Relaxed structures from a DFT study of the reaction BCl* → B* + Cl* (decomposition of an adsorbed fragment; the group's Cl moves to a surface Ge atom that is bonded to its site) bridging neighbouring atoms of two dimers in one row (Si and Si) on otherwise clean Si0.5Ge0.5(001)-2×1, strained to the lattice of Si (−2.0%)

They can include metastable forms and reference structures, such as a clean host or a free molecule. Learned potentials proposed many of the starting structures, and made any amorphous part.

A slab (BClGe56H32Si56), relaxed in r2SCAN+rVV10 with the first 64 atoms held:
146
Lattice="15.3748 0 0 0 15.3748 0 0 0 22.5" pbc="T T F"
H 1.922 0.803 6.033
H 5.766 0.766 6
H 9.609 0.803 6.033
H 13.453 0.766 6
H 1.922 3.04 6.033
H 9.609 3.04 6.033
H 5.766 3.078 6
H 13.453 3.078 6
H 1.922 4.647 6.033
H 5.766 4.647 6.033
H 9.609 4.61 6
H 13.453 4.61 6
H 1.922 6.884 6.033
H 5.766 6.884 6.033
H 9.609 6.921 6
H 13.453 6.921 6
H 1.922 8.453 6
H 5.766 8.453 6
H 9.609 8.453 6
H 13.453 8.491 6.033
H 13.453 10.728 6.033
H 1.922 10.765 6
H 5.766 10.765 6
H 9.609 10.765 6
H 1.922 12.335 6.033
H 5.766 12.335 6.033
H 9.609 12.297 6
H 13.453 12.335 6.033
H 1.922 14.571 6.033
H 5.766 14.571 6.033
H 9.609 14.609 6
H 13.453 14.571 6.033
Si 1.922 1.922 7.018
Ge 5.766 1.922 7.018
Si 9.609 1.922 7.018
Ge 13.453 1.922 7.018
Si 1.922 5.766 7.018
Si 5.766 5.766 7.018
Ge 9.609 5.766 7.018
Ge 13.453 5.766 7.018
Ge 1.922 9.609 7.018
Ge 5.766 9.609 7.018
Ge 9.609 9.609 7.018
Si 13.453 9.609 7.018
Si 1.922 13.453 7.018
Si 5.766 13.453 7.018
Ge 9.609 13.453 7.018
Si 13.453 13.453 7.018
Si 0 1.922 8.424
Ge 3.844 1.922 8.424
Si 7.687 1.922 8.424
Ge 11.531 1.922 8.424
Ge 0 5.766 8.424
Si 3.844 5.766 8.424
Ge 7.687 5.766 8.424
Ge 11.531 5.766 8.424
Ge 0 9.609 8.424
Si 3.844 9.609 8.424
Si 7.687 9.609 8.424
Si 11.531 9.609 8.424
Ge 0 13.453 8.424
Ge 3.844 13.453 8.424
Si 7.687 13.453 8.424
Si 11.531 13.453 8.424
Si 15.315 0.028 9.815
Ge 7.687 3.818 9.848
Ge 15.331 3.819 9.847
Si 3.905 3.873 9.798
Ge 3.817 7.684 9.812
Ge 7.659 7.713 9.836
Ge 11.557 7.708 9.83
Si 15.351 7.686 9.821
Si 0.001 11.533 9.808
Ge 3.869 11.508 9.829
Si 7.689 11.531 9.755
Si 11.571 11.537 9.76
Si 7.669 15.37 9.803
Si 11.589 3.851 9.851
Ge 11.522 15.335 9.879
Ge 3.842 15.366 9.886
Si 9.626 11.55 11.031
Si 1.847 0.025 11.148
Ge 1.983 3.815 11.145
Si 1.868 7.715 11.147
Si 9.611 7.695 11.135
Si 1.906 11.512 11.122
Ge 9.66 3.838 11.229
Si 9.536 15.307 11.206
Si 13.453 0.007 11.298
Ge 5.768 3.858 11.341
Si 13.441 3.853 11.316
Ge 5.726 7.684 11.318
Ge 13.482 7.713 11.314
Ge 5.826 11.538 11.275
Ge 13.475 11.55 11.252
Ge 5.803 15.338 11.351
Si 9.682 9.647 12.339
Si 9.594 1.848 12.543
Si 1.925 1.895 12.52
Ge 1.927 5.785 12.542
Si 1.909 9.629 12.471
Si 9.535 13.349 12.511
Ge 1.893 13.447 12.501
Ge 9.652 5.842 12.61
Si 13.452 1.932 12.678
Si 13.481 9.647 12.737
Si 13.479 13.476 12.703
Ge 5.714 1.916 12.821
Ge 13.471 5.761 12.817
Ge 5.726 9.621 12.774
Ge 5.79 5.798 12.861
Ge 5.81 13.396 12.881
Si 7.881 9.629 13.774
Ge 11.421 9.733 13.94
Ge 0.048 1.889 14.035
Ge 11.49 2.111 14.05
Si 0.093 9.561 13.99
Si 3.675 9.709 14.044
Ge 11.452 13.222 13.956
Ge 7.779 1.767 14.131
Si 3.681 1.994 14.087
Si 0.097 5.939 14.126
Si 3.726 13.258 14.092
Si 0.022 13.591 14.069
Ge 3.768 5.644 14.227
Ge 11.473 5.983 14.212
Si 7.848 13.253 14.196
Ge 7.807 6.013 14.272
Si 0.957 3.917 14.845
Si 2.802 7.705 14.826
Si 0.919 11.585 14.765
Ge 10.558 15.35 14.833
Ge 2.848 15.304 14.884
Ge 8.776 3.862 14.994
Si 8.69 8.03 15.408
Si 8.576 11.296 15.374
Si 0.574 7.791 15.524
Si 8.305 15.225 15.528
Si 11.069 3.93 15.604
Ge 0.465 0.016 15.687
Ge 3.175 11.482 15.673
Ge 3.212 3.747 15.755
Ge 11.112 7.929 15.801
Ge 11.019 11.451 15.782
B 7.651 9.629 16.061
Cl 5.97 9.545 16.638

A slab (BClGe56H32Si56), relaxed in r2SCAN+rVV10 with the first 64 atoms held:
146
Lattice="15.3748 0 0 0 15.3748 0 0 0 22.5" pbc="T T F"
H 1.922 0.803 6.033
H 5.766 0.766 6
H 9.609 0.803 6.033
H 13.453 0.766 6
H 1.922 3.04 6.033
H 9.609 3.04 6.033
H 5.766 3.078 6
H 13.453 3.078 6
H 1.922 4.647 6.033
H 5.766 4.647 6.033
H 9.609 4.61 6
H 13.453 4.61 6
H 1.922 6.884 6.033
H 5.766 6.884 6.033
H 9.609 6.921 6
H 13.453 6.921 6
H 1.922 8.453 6
H 5.766 8.453 6
H 9.609 8.453 6
H 13.453 8.491 6.033
H 13.453 10.728 6.033
H 1.922 10.765 6
H 5.766 10.765 6
H 9.609 10.765 6
H 1.922 12.335 6.033
H 5.766 12.335 6.033
H 9.609 12.297 6
H 13.453 12.335 6.033
H 1.922 14.571 6.033
H 5.766 14.571 6.033
H 9.609 14.609 6
H 13.453 14.571 6.033
Si 1.922 1.922 7.018
Ge 5.766 1.922 7.018
Si 9.609 1.922 7.018
Ge 13.453 1.922 7.018
Si 1.922 5.766 7.018
Si 5.766 5.766 7.018
Ge 9.609 5.766 7.018
Ge 13.453 5.766 7.018
Ge 1.922 9.609 7.018
Ge 5.766 9.609 7.018
Ge 9.609 9.609 7.018
Si 13.453 9.609 7.018
Si 1.922 13.453 7.018
Si 5.766 13.453 7.018
Ge 9.609 13.453 7.018
Si 13.453 13.453 7.018
Si 0 1.922 8.424
Ge 3.844 1.922 8.424
Si 7.687 1.922 8.424
Ge 11.531 1.922 8.424
Ge 0 5.766 8.424
Si 3.844 5.766 8.424
Ge 7.687 5.766 8.424
Ge 11.531 5.766 8.424
Ge 0 9.609 8.424
Si 3.844 9.609 8.424
Si 7.687 9.609 8.424
Si 11.531 9.609 8.424
Ge 0 13.453 8.424
Ge 3.844 13.453 8.424
Si 7.687 13.453 8.424
Si 11.531 13.453 8.424
Si 15.344 0.024 9.812
Ge 15.283 3.813 9.845
Si 3.865 3.875 9.806
Si 0.015 7.688 9.819
Ge 3.867 7.684 9.807
Ge 7.702 7.71 9.838
Ge 11.599 7.709 9.834
Ge 3.83 11.507 9.831
Si 7.658 11.533 9.761
Si 11.547 11.54 9.756
Si 15.351 11.534 9.809
Si 7.704 15.372 9.793
Ge 7.636 3.821 9.855
Si 11.541 3.849 9.851
Ge 11.563 15.335 9.883
Ge 3.881 15.372 9.877
Si 9.6 11.558 11.025
Si 1.889 0.028 11.126
Ge 1.923 3.814 11.143
Si 1.922 7.717 11.131
Si 9.66 7.687 11.143
Si 1.868 11.512 11.14
Ge 9.602 3.835 11.231
Ge 13.441 11.543 11.245
Si 9.576 15.329 11.196
Si 13.382 3.816 11.314
Ge 5.776 7.683 11.321
Ge 13.534 7.702 11.321
Ge 5.779 11.546 11.28
Ge 5.851 15.367 11.334
Si 13.503 15.358 11.313
Ge 5.713 3.874 11.365
Si 9.67 9.654 12.327
Si 1.934 1.886 12.509
Ge 1.911 5.793 12.522
Si 1.902 9.612 12.477
Si 9.594 13.371 12.494
Ge 1.91 13.469 12.491
Si 9.6 1.861 12.551
Ge 9.576 5.839 12.63
Si 13.436 1.898 12.699
Si 13.489 9.647 12.735
Si 13.481 13.446 12.731
Ge 5.731 1.919 12.839
Ge 13.475 5.731 12.794
Ge 5.721 9.624 12.773
Ge 5.797 13.427 12.849
Ge 5.809 5.816 12.9
Si 7.875 9.65 13.771
Ge 11.414 9.742 13.912
Ge 0.055 2.028 14.024
Si 3.671 9.513 14.05
Si 0.093 9.707 14.004
Ge 11.447 13.292 13.994
Si 3.679 1.788 14.08
Ge 11.468 1.784 14.073
Si 0.097 5.621 14.118
Si 0.056 13.261 14.054
Si 7.855 13.263 14.121
Si 3.733 13.616 14.096
Ge 7.795 2.022 14.178
Ge 3.74 5.96 14.188
Ge 11.485 6.011 14.191
Ge 7.813 5.932 14.346
Si 0.928 7.68 14.784
Ge 2.817 3.851 14.918
Si 10.551 3.891 14.863
Ge 2.816 11.57 14.856
Ge 0.917 15.304 14.903
Si 8.771 15.315 14.881
Si 8.564 8.047 15.417
Si 8.627 11.319 15.351
Si 0.516 11.477 15.543
Si 0.515 3.825 15.605
Si 3.111 7.806 15.603
Ge 3.293 0.011 15.726
Ge 11.034 15.232 15.718
Ge 8.338 3.892 15.81
Ge 11.001 7.986 15.83
Ge 11.053 11.46 15.792
B 7.618 9.729 16.075
Cl 5.935 9.79 16.643

A slab (BClGe56H32Si56), relaxed in r2SCAN+rVV10 with the first 64 atoms held:
146
Lattice="15.3748 0 0 0 15.3748 0 0 0 25" pbc="T T F"
H 1.922 0.803 6.033
H 5.766 0.766 6
H 9.609 0.803 6.033
H 13.453 0.766 6
H 1.922 3.04 6.033
H 9.609 3.04 6.033
H 5.766 3.078 6
H 13.453 3.078 6
H 1.922 4.647 6.033
H 5.766 4.647 6.033
H 9.609 4.61 6
H 13.453 4.61 6
H 1.922 6.884 6.033
H 5.766 6.884 6.033
H 9.609 6.921 6
H 13.453 6.921 6
H 1.922 8.453 6
H 5.766 8.453 6
H 9.609 8.453 6
H 13.453 8.491 6.033
H 13.453 10.728 6.033
H 1.922 10.765 6
H 5.766 10.765 6
H 9.609 10.765 6
H 1.922 12.335 6.033
H 5.766 12.335 6.033
H 9.609 12.297 6
H 13.453 12.335 6.033
H 1.922 14.571 6.033
H 5.766 14.571 6.033
H 9.609 14.609 6
H 13.453 14.571 6.033
Si 1.922 1.922 7.018
Ge 5.766 1.922 7.018
Si 9.609 1.922 7.018
Ge 13.453 1.922 7.018
Si 1.922 5.766 7.018
Si 5.766 5.766 7.018
Ge 9.609 5.766 7.018
Ge 13.453 5.766 7.018
Ge 1.922 9.609 7.018
Ge 5.766 9.609 7.018
Ge 9.609 9.609 7.018
Si 13.453 9.609 7.018
Si 1.922 13.453 7.018
Si 5.766 13.453 7.018
Ge 9.609 13.453 7.018
Si 13.453 13.453 7.018
Si 0 1.922 8.424
Ge 3.844 1.922 8.424
Si 7.687 1.922 8.424
Ge 11.531 1.922 8.424
Ge 0 5.766 8.424
Si 3.844 5.766 8.424
Ge 7.687 5.766 8.424
Ge 11.531 5.766 8.424
Ge 0 9.609 8.424
Si 3.844 9.609 8.424
Si 7.687 9.609 8.424
Si 11.531 9.609 8.424
Ge 0 13.453 8.424
Ge 3.844 13.453 8.424
Si 7.687 13.453 8.424
Si 11.531 13.453 8.424
Si 15.315 0.028 9.815
Ge 7.688 3.818 9.849
Ge 15.332 3.819 9.847
Si 3.906 3.873 9.798
Ge 3.817 7.684 9.812
Ge 7.659 7.713 9.836
Ge 11.557 7.708 9.83
Si 15.35 7.686 9.821
Si 0 11.532 9.808
Ge 3.869 11.508 9.828
Si 7.689 11.531 9.755
Si 11.571 11.537 9.76
Si 7.669 15.37 9.803
Si 11.589 3.851 9.851
Ge 11.522 15.335 9.879
Ge 3.842 15.366 9.886
Si 9.626 11.55 11.031
Si 1.847 0.026 11.148
Ge 1.983 3.816 11.144
Si 1.868 7.715 11.147
Si 9.61 7.695 11.135
Si 1.906 11.512 11.122
Ge 9.661 3.837 11.23
Si 9.536 15.307 11.206
Si 13.453 0.007 11.298
Ge 5.768 3.859 11.34
Si 13.441 3.852 11.317
Ge 5.726 7.685 11.318
Ge 13.483 7.713 11.313
Ge 5.825 11.538 11.275
Ge 13.475 11.55 11.253
Ge 5.803 15.338 11.35
Si 9.681 9.646 12.338
Si 9.595 1.847 12.544
Si 1.927 1.895 12.52
Ge 1.927 5.786 12.542
Si 1.907 9.629 12.472
Si 9.535 13.349 12.511
Ge 1.893 13.447 12.499
Ge 9.653 5.842 12.61
Si 13.452 1.932 12.679
Si 13.482 9.646 12.737
Si 13.478 13.476 12.703
Ge 5.715 1.917 12.821
Ge 13.472 5.761 12.817
Ge 5.725 9.621 12.774
Ge 5.789 5.798 12.861
Ge 5.81 13.396 12.881
Si 7.88 9.631 13.773
Ge 11.42 9.733 13.939
Ge 0.049 1.888 14.035
Si 0.093 9.558 13.992
Si 3.674 9.711 14.044
Ge 11.451 13.222 13.956
Ge 7.78 1.766 14.13
Si 3.683 1.996 14.088
Ge 11.492 2.11 14.053
Si 0.098 5.94 14.126
Si 3.725 13.258 14.091
Si 0.023 13.589 14.067
Ge 3.767 5.645 14.227
Ge 11.474 5.986 14.211
Si 7.847 13.254 14.197
Ge 7.806 6.013 14.273
Si 0.957 3.917 14.846
Si 2.799 7.706 14.824
Si 0.917 11.583 14.765
Ge 10.556 15.35 14.834
Ge 2.851 15.305 14.884
Ge 8.776 3.861 14.993
Si 8.688 8.031 15.407
Si 8.574 11.297 15.375
Si 0.572 7.79 15.529
Si 8.303 15.227 15.531
Si 11.068 3.932 15.601
Ge 0.467 0.014 15.685
Ge 3.174 11.483 15.673
Ge 3.212 3.749 15.756
Ge 11.111 7.933 15.804
Ge 11.017 11.449 15.782
B 7.65 9.63 16.062
Cl 5.97 9.543 16.64

A slab (BClGe56H34Si56), relaxed in r2SCAN+rVV10 with the first 64 atoms held:
148
Lattice="15.3748 0 0 0 15.3748 0 0 0 25" pbc="T T F"
H 1.922 0.803 6.033
H 5.766 0.766 6
H 9.609 0.803 6.033
H 13.453 0.766 6
H 1.922 3.04 6.033
H 9.609 3.04 6.033
H 5.766 3.078 6
H 13.453 3.078 6
H 1.922 4.647 6.033
H 5.766 4.647 6.033
H 9.609 4.61 6
H 13.453 4.61 6
H 1.922 6.884 6.033
H 5.766 6.884 6.033
H 9.609 6.921 6
H 13.453 6.921 6
H 1.922 8.453 6
H 5.766 8.453 6
H 9.609 8.453 6
H 13.453 8.491 6.033
H 13.453 10.728 6.033
H 1.922 10.765 6
H 5.766 10.765 6
H 9.609 10.765 6
H 1.922 12.335 6.033
H 5.766 12.335 6.033
H 9.609 12.297 6
H 13.453 12.335 6.033
H 1.922 14.571 6.033
H 5.766 14.571 6.033
H 9.609 14.609 6
H 13.453 14.571 6.033
Si 1.922 1.922 7.018
Ge 5.766 1.922 7.018
Si 9.609 1.922 7.018
Ge 13.453 1.922 7.018
Si 1.922 5.766 7.018
Si 5.766 5.766 7.018
Ge 9.609 5.766 7.018
Ge 13.453 5.766 7.018
Ge 1.922 9.609 7.018
Ge 5.766 9.609 7.018
Ge 9.609 9.609 7.018
Si 13.453 9.609 7.018
Si 1.922 13.453 7.018
Si 5.766 13.453 7.018
Ge 9.609 13.453 7.018
Si 13.453 13.453 7.018
Si 0 1.922 8.424
Ge 3.844 1.922 8.424
Si 7.687 1.922 8.424
Ge 11.531 1.922 8.424
Ge 0 5.766 8.424
Si 3.844 5.766 8.424
Ge 7.687 5.766 8.424
Ge 11.531 5.766 8.424
Ge 0 9.609 8.424
Si 3.844 9.609 8.424
Si 7.687 9.609 8.424
Si 11.531 9.609 8.424
Ge 0 13.453 8.424
Ge 3.844 13.453 8.424
Si 7.687 13.453 8.424
Si 11.531 13.453 8.424
Si 15.315 0.03 9.812
Ge 7.674 3.818 9.842
Ge 15.324 3.815 9.847
Si 3.9 3.872 9.798
Si 11.582 3.853 9.848
Ge 3.822 7.681 9.809
Ge 7.663 7.713 9.842
Ge 11.551 7.706 9.831
Si 15.356 7.681 9.816
Si 0.004 11.537 9.808
Ge 3.876 11.51 9.826
Si 7.698 11.529 9.767
Si 11.569 11.54 9.764
Si 7.665 15.372 9.8
Ge 11.524 15.339 9.872
Ge 3.84 15.369 9.883
Si 1.845 0.029 11.146
Ge 1.975 3.814 11.144
Si 1.874 7.714 11.142
Si 1.912 11.515 11.119
Si 9.636 11.55 11.059
Ge 9.643 3.825 11.211
Si 9.61 7.691 11.155
Si 9.538 15.327 11.192
Si 13.456 0.017 11.291
Ge 5.759 3.849 11.34
Si 13.434 3.832 11.316
Ge 5.725 7.684 11.32
Ge 13.488 7.691 11.3
Ge 5.827 11.545 11.279
Ge 13.478 11.56 11.25
Ge 5.796 15.35 11.346
Si 9.72 9.64 12.366
Si 1.917 1.895 12.522
Si 9.583 1.862 12.539
Ge 1.913 5.786 12.538
Si 1.934 9.629 12.462
Ge 1.893 13.45 12.498
Si 9.516 13.382 12.503
Ge 9.605 5.815 12.605
Si 13.428 1.922 12.695
Si 13.558 9.637 12.675
Si 13.493 13.492 12.688
Ge 5.716 1.915 12.828
Ge 13.474 5.743 12.797
Ge 5.761 5.787 12.849
Ge 5.731 9.623 12.755
Ge 5.8 13.414 12.862
Si 7.888 9.635 13.76
Ge 11.54 9.612 13.899
Ge 11.449 13.42 13.936
Ge 0.036 1.883 14.036
Si 0.127 9.554 13.979
Si 3.691 9.712 14.041
Ge 7.784 1.781 14.14
Si 3.677 1.998 14.086
Ge 11.457 2.061 14.075
Si 0.089 5.93 14.125
Si 3.726 13.272 14.086
Si 0.024 13.596 14.071
Ge 3.75 5.64 14.225
Ge 11.448 5.689 14.175
Si 7.834 13.396 14.182
Ge 7.75 5.953 14.292
Si 0.948 3.909 14.848
Si 2.803 7.708 14.818
Si 0.928 11.59 14.752
Ge 10.495 0.019 14.914
Ge 2.843 15.31 14.886
Ge 8.749 3.849 15.039
Ge 10.942 7.764 15.313
Si 8.456 11.362 15.3
Ge 10.869 11.477 15.256
Si 8.536 7.993 15.363
Si 0.574 7.787 15.521
Si 8.224 15.267 15.627
Ge 0.46 0.018 15.69
Si 11.056 3.835 15.669
Ge 3.18 11.49 15.663
Ge 3.203 3.745 15.757
B 7.663 9.665 16.081
H 11.514 7.926 16.729
Cl 5.985 9.612 16.67
H 11.504 11.487 16.653

A slab (BClGe56H32Si56), relaxed in r2SCAN+rVV10 with the first 64 atoms held:
146
Lattice="15.3748 0 0 0 15.3748 0 0 0 25" pbc="T T F"
H 1.922 0.803 6.033
H 5.766 0.766 6
H 9.609 0.803 6.033
H 13.453 0.766 6
H 1.922 3.04 6.033
H 9.609 3.04 6.033
H 5.766 3.078 6
H 13.453 3.078 6
H 1.922 4.647 6.033
H 5.766 4.647 6.033
H 9.609 4.61 6
H 13.453 4.61 6
H 1.922 6.884 6.033
H 5.766 6.884 6.033
H 9.609 6.921 6
H 13.453 6.921 6
H 1.922 8.453 6
H 5.766 8.453 6
H 9.609 8.453 6
H 13.453 8.491 6.033
H 13.453 10.728 6.033
H 1.922 10.765 6
H 5.766 10.765 6
H 9.609 10.765 6
H 1.922 12.335 6.033
H 5.766 12.335 6.033
H 9.609 12.297 6
H 13.453 12.335 6.033
H 1.922 14.571 6.033
H 5.766 14.571 6.033
H 9.609 14.609 6
H 13.453 14.571 6.033
Si 1.922 1.922 7.018
Ge 5.766 1.922 7.018
Si 9.609 1.922 7.018
Ge 13.453 1.922 7.018
Si 1.922 5.766 7.018
Si 5.766 5.766 7.018
Ge 9.609 5.766 7.018
Ge 13.453 5.766 7.018
Ge 1.922 9.609 7.018
Ge 5.766 9.609 7.018
Ge 9.609 9.609 7.018
Si 13.453 9.609 7.018
Si 1.922 13.453 7.018
Si 5.766 13.453 7.018
Ge 9.609 13.453 7.018
Si 13.453 13.453 7.018
Si 0 1.922 8.424
Ge 3.844 1.922 8.424
Si 7.687 1.922 8.424
Ge 11.531 1.922 8.424
Ge 0 5.766 8.424
Si 3.844 5.766 8.424
Ge 7.687 5.766 8.424
Ge 11.531 5.766 8.424
Ge 0 9.609 8.424
Si 3.844 9.609 8.424
Si 7.687 9.609 8.424
Si 11.531 9.609 8.424
Ge 0 13.453 8.424
Ge 3.844 13.453 8.424
Si 7.687 13.453 8.424
Si 11.531 13.453 8.424
Si 15.317 0.03 9.81
Ge 7.671 3.819 9.841
Ge 15.327 3.814 9.845
Si 3.899 3.872 9.797
Si 11.582 3.854 9.848
Ge 3.822 7.68 9.807
Ge 7.666 7.714 9.849
Ge 11.55 7.707 9.835
Si 15.357 7.68 9.815
Si 0.004 11.537 9.807
Ge 3.875 11.511 9.825
Si 7.701 11.529 9.771
Si 11.568 11.54 9.766
Si 7.663 15.372 9.798
Ge 11.524 15.338 9.872
Ge 3.839 15.369 9.882
Si 1.846 0.029 11.145
Ge 1.976 3.813 11.143
Si 1.874 7.714 11.14
Si 1.911 11.514 11.118
Si 9.639 11.556 11.07
Ge 9.642 3.83 11.21
Si 9.616 7.703 11.17
Ge 13.479 11.558 11.249
Si 9.536 15.329 11.188
Si 13.459 0.016 11.286
Ge 5.755 3.848 11.339
Si 13.437 3.826 11.311
Ge 5.721 7.68 11.319
Ge 13.489 7.689 11.3
Ge 5.824 11.547 11.277
Ge 5.795 15.349 11.343
Si 9.707 9.653 12.392
Si 1.918 1.895 12.523
Si 9.58 1.865 12.529
Ge 1.914 5.787 12.535
Si 1.93 9.628 12.461
Ge 1.892 13.449 12.495
Si 9.508 13.387 12.513
Ge 9.591 5.825 12.62
Si 13.43 1.918 12.691
Ge 5.715 9.621 12.747
Si 13.559 9.635 12.675
Si 13.499 13.492 12.682
Ge 5.714 1.913 12.826
Ge 13.482 5.735 12.791
Ge 5.758 5.783 12.849
Ge 5.798 13.416 12.863
Si 7.858 9.638 13.762
Ge 11.557 9.586 13.918
Ge 11.462 13.408 13.932
Ge 0.035 1.879 14.037
Si 0.125 9.55 13.979
Si 3.684 9.712 14.041
Ge 7.783 1.777 14.132
Si 3.677 1.997 14.087
Ge 11.454 2.04 14.059
Si 0.092 5.926 14.123
Si 3.724 13.272 14.084
Si 0.026 13.593 14.068
Ge 3.747 5.641 14.223
Ge 11.463 5.65 14.17
Si 7.826 13.396 14.188
Ge 7.735 5.959 14.31
Si 0.949 3.904 14.848
Si 2.799 7.708 14.819
Si 0.924 11.585 14.754
Ge 10.497 0 14.903
Ge 2.843 15.31 14.886
Ge 8.742 3.848 15.029
Ge 10.952 7.728 15.321
Si 8.442 11.362 15.298
Ge 10.869 11.471 15.261
Si 8.542 7.999 15.357
Si 0.57 7.784 15.522
Si 8.227 15.27 15.629
Ge 0.46 0.013 15.69
Si 11.05 3.805 15.656
Ge 3.178 11.491 15.662
Ge 3.203 3.746 15.756
B 7.65 9.662 16.066
Cl 5.976 9.597 16.669

A slab (BClGe56H32Si56), relaxed in r2SCAN+rVV10 with the first 64 atoms held:
146
Lattice="15.3748 0 0 0 15.3748 0 0 0 25" pbc="T T F"
H 1.922 0.803 6.033
H 5.766 0.766 6
H 9.609 0.803 6.033
H 13.453 0.766 6
H 1.922 3.04 6.033
H 9.609 3.04 6.033
H 5.766 3.078 6
H 13.453 3.078 6
H 1.922 4.647 6.033
H 5.766 4.647 6.033
H 9.609 4.61 6
H 13.453 4.61 6
H 1.922 6.884 6.033
H 5.766 6.884 6.033
H 9.609 6.921 6
H 13.453 6.921 6
H 1.922 8.453 6
H 5.766 8.453 6
H 9.609 8.453 6
H 13.453 8.491 6.033
H 13.453 10.728 6.033
H 1.922 10.765 6
H 5.766 10.765 6
H 9.609 10.765 6
H 1.922 12.335 6.033
H 5.766 12.335 6.033
H 9.609 12.297 6
H 13.453 12.335 6.033
H 1.922 14.571 6.033
H 5.766 14.571 6.033
H 9.609 14.609 6
H 13.453 14.571 6.033
Si 1.922 1.922 7.018
Ge 5.766 1.922 7.018
Si 9.609 1.922 7.018
Ge 13.453 1.922 7.018
Si 1.922 5.766 7.018
Si 5.766 5.766 7.018
Ge 9.609 5.766 7.018
Ge 13.453 5.766 7.018
Ge 1.922 9.609 7.018
Ge 5.766 9.609 7.018
Ge 9.609 9.609 7.018
Si 13.453 9.609 7.018
Si 1.922 13.453 7.018
Si 5.766 13.453 7.018
Ge 9.609 13.453 7.018
Si 13.453 13.453 7.018
Si 0 1.922 8.424
Ge 3.844 1.922 8.424
Si 7.687 1.922 8.424
Ge 11.531 1.922 8.424
Ge 0 5.766 8.424
Si 3.844 5.766 8.424
Ge 7.687 5.766 8.424
Ge 11.531 5.766 8.424
Ge 0 9.609 8.424
Si 3.844 9.609 8.424
Si 7.687 9.609 8.424
Si 11.531 9.609 8.424
Ge 0 13.453 8.424
Ge 3.844 13.453 8.424
Si 7.687 13.453 8.424
Si 11.531 13.453 8.424
Si 15.31 0.028 9.816
Ge 7.677 3.816 9.833
Si 11.56 3.846 9.837
Ge 15.303 3.817 9.847
Si 3.887 3.88 9.812
Ge 3.851 7.685 9.798
Ge 7.686 7.717 9.841
Ge 11.55 7.707 9.828
Si 15.345 7.687 9.816
Ge 3.877 11.502 9.834
Si 7.716 11.53 9.768
Si 11.564 11.543 9.757
Si 15.368 11.528 9.822
Si 7.674 15.373 9.796
Ge 11.531 15.338 9.872
Ge 3.842 15.371 9.888
Si 1.889 7.731 11.101
Si 1.909 11.511 11.136
Si 9.651 11.545 11.071
Si 1.841 0.038 11.151
Ge 1.942 3.818 11.162
Ge 9.635 3.84 11.214
Si 9.627 7.718 11.167
Si 9.547 15.329 11.187
Ge 5.764 3.844 11.327
Si 13.406 3.806 11.299
Ge 5.75 7.69 11.315
Ge 13.481 7.702 11.311
Ge 5.843 11.548 11.27
Ge 13.457 11.549 11.256
Ge 5.805 15.361 11.342
Si 13.459 15.367 11.306
Si 9.765 9.653 12.403
Si 9.59 1.869 12.52
Ge 1.977 5.846 12.524
Si 1.985 9.598 12.476
Si 9.552 13.39 12.5
Ge 1.901 13.455 12.505
Si 1.911 1.897 12.556
Ge 9.635 5.833 12.599
Si 13.409 1.906 12.693
Si 13.397 9.638 12.71
Si 13.457 13.465 12.71
Ge 5.744 1.924 12.831
Ge 13.361 5.722 12.755
Ge 5.802 5.778 12.822
Ge 5.779 9.633 12.751
Ge 5.821 13.423 12.848
Si 7.935 9.656 13.761
Si 0.033 9.647 13.914
Si 0.008 5.707 14.026
Si 3.75 9.703 14.035
Ge 11.439 13.253 13.997
Ge 0.003 1.807 14.07
Ge 7.813 1.789 14.136
Si 3.702 2.001 14.091
Ge 11.445 2.032 14.068
Ge 11.458 9.59 14.104
Si 3.752 13.296 14.074
Si 7.859 13.448 14.146
Si 0.022 13.536 14.071
Ge 3.783 5.67 14.167
Ge 11.41 5.819 14.239
Ge 7.78 5.952 14.268
Si 1.04 3.783 14.832
Si 0.896 7.688 14.76
Si 1.03 11.574 14.772
Ge 2.861 15.319 14.9
Ge 10.546 15.313 14.86
Ge 8.786 3.857 15.051
Si 3.237 7.737 15.204
Si 8.619 7.957 15.344
Si 8.499 11.442 15.272
Si 11.087 3.845 15.624
Si 8.274 15.281 15.62
Ge 3.277 3.78 15.735
Ge 3.284 11.49 15.651
Ge 11.006 11.469 15.685
Ge 0.473 15.32 15.699
Ge 11.106 7.769 15.754
B 7.964 9.699 15.872
Cl 3.628 7.846 17.234
